Calculated properties

Sr3VO5 (P4/mmm) by r2SCAN+U+rVV10 => formation energy -3.02 eV/atom
EuCo₂P₂ (No. 139) by DFT (r2SCAN) => largest atomic moment 6.73 μB, magnetisation 1.23 T, size of the spin polarisation at Fermi level 37 %, lead of parallel spins over the best other order -5 meV per magnetic atom
CNCl (No. 59) by r2SCAN+D4 => density 1.72 g/cm³, energy above competing phases 455 meV/atom
LuOs2Si2 (I4/mmm) by DFT (r2SCAN) => formation energy -0.74 eV/atom
FeHfF₆ (No. 71) by r2SCAN+U => largest atomic moment 3.51 μB, magnetisation 0.00 T, lead of parallel spins over the best other order -1 meV per magnetic atom
HfOS (No. 156) by r2SCAN+D4 => volume 17.1 Å³/atom
CoRh2Se4 (C2/m) by r2SCAN+rVV10 => net magnetic moment 0.00 μB/atom
cubic Cs3AlF6 (Fm-3m) by DFT (r2SCAN) => density 4.51 g/cm³, cohesive energy 4.50 eV/atom